Calculated properties

Calculations on the gas-phase dissociative ionization e⁻ + SbCl2(NMe2) → SbCl2 + NMe2⁺ (rearranged) + 2 e⁻ with ωB97M-V//ωB97X-D3(BJ) (remark: not checked against measurements) yield a thermodynamic threshold energy at 0 K of 8.12 eV.
With ωB97M-V//ωB97X-D3(BJ), we obtain for the gas-phase reaction TiCl3(hmds) + e⁻ → TiCl3⁻ + hmds (hmds: bis(trimethylsilyl)amido) (remark: not checked against measurements) a thermodynamic threshold energy at 0 K of 1.39 eV.
Calculations on the gas-phase ion-pair formation e⁻ + As(NEtMe)2(OH) → As(NEtMe)(OH)⁻ + NEtMe⁺ (rearranged) + e⁻ with ωB97M-V//ωB97X-D3(BJ) (remark: not checked against measurements) yield a thermodynamic threshold energy at 0 K of 6.86 eV.
With r2SCAN-D4//ωB97X-D3(BJ), we obtain for the gas-phase dissociative electron attachment e⁻ + AlMe2(iPr-amd) → AlMe(iPr-amd) + CH3⁻ (iPr-amd: N,N'-diisopropylacetamidinato) (remark: not checked against measurements) a thermodynamic threshold energy at 0 K of 3.51 eV.
With r2SCAN-D4//ωB97X-D3(BJ), we obtain for the gas-phase dissociative ionization e⁻ + Ge(MeCp)2 → Ge(MeCp) + MeCp⁺ + 2 e⁻ (remark: not checked against measurements; a ground state's spin is unsure) a thermodynamic threshold energy at 0 K of 10.37 eV.
Calculations on the gas-phase dissociative ionization e⁻ + La(vinyl)3 → La(vinyl)2⁺ + C2H3 + 2 e⁻ with PBE0-D3(BJ)//ωB97X-D3(BJ) (remark: not checked against measurements) yield a thermodynamic threshold energy at 0 K of 7.99 eV.
With ωB97M-V//ωB97X-D3(BJ), we obtain for the gas-phase ion-pair formation e⁻ + SH(NMe2) → SH⁻ + NMe2⁺ (rearranged) + e⁻ (remark: not checked against measurements) a thermodynamic threshold energy at 0 K of 6.03 eV.
Calculations on the gas-phase EI fragmentation BCl2(NC4H8) + e⁻ → [NC4H8]⁺ (rearrangement ion) + BCl2 + 2e⁻ (ligand: pyrrolidino) with ωB97M-V//ωB97X-D3(BJ) (remark: not checked against measurements) yield a thermodynamic threshold energy at 0 K of 10.66 eV.
With ωB97M-V//ωB97X-D3(BJ), we obtain for the gas-phase dissociative ionization e⁻ + ScCl2(OSiMe3) → ScCl(OSiMe3) + Cl⁺ + 2 e⁻ (remark: not checked against measurements) a thermodynamic threshold energy at 0 K of 18.23 eV.
With CCSD(T)//ωB97X-D3(BJ), we obtain for the gas-phase dissociative electron attachment e⁻ + NbEtCl4 → NbCl4 + C2H5⁻ (remark: not checked against measurements; some of this molecule's thresholds have a large triples correction) a thermodynamic threshold energy at 0 K of 1.87 eV.
Calculations on the gas-phase dissociative ionization e⁻ + Fe(C2Me2)(CO)4 → Fe(C2Me2)(CO)3 + CO⁺ + 2 e⁻ (C2Me2: 2-butyne) with r2SCAN-D4//ωB97X-D3(BJ) (remark: not checked against measurements) yield a thermodynamic threshold energy at 0 K of 14.67 eV.
With ωB97M-V//ωB97X-D3(BJ), we obtain for GaH2(N(SiMe3)2) + e⁻ → GaH2 + [N(SiMe3)2]⁺ (rearranged) + 2 e⁻, gas phase (hmds: bis(trimethylsilyl)amido) (remark: not checked against measurements) a thermodynamic threshold energy at 0 K of 9.66 eV.